DFT results

Within LDA, FeCoB2 in Amm2 (+3% biaxial strain in (100), no Poisson relaxation) is found to have a density of states N(E) averaged over approximately E_F ± 0.2 eV of 0.686 states/eV per atom, a mean magnitude of the group velocity on the Fermi surface of 2.021 10⁵ m/s, a spin polarisation in the vicinity of the Fermi level of -38.38 % and a maximum spin magnetic moment on a single atom of 1.251 μB.
Within PBEsol, Rb2PdBrCl2I in Amm2 is found to have a computed direct band gap of 1.048 eV.
MgLaNi2Sn2 in P-3m1 was studied in MACE-MPA-0 (machine-learned potential), where its isotropic shear modulus μ (Hill approximation) equals 38.81 GPa, its E_VRH equals 99.23 GPa, its elastic stiffness constant C11 equals 136.8 GPa, its elastic stiffness constant C12 equals 42.97 GPa, its elastic stiffness constant C13 equals 51.48 GPa and its elastic stiffness constant C33 equals 108.1 GPa.
Within LDA, CsRbSn2O3 in R-3m is found to have an atomic volume of 22.8 Å³/atom.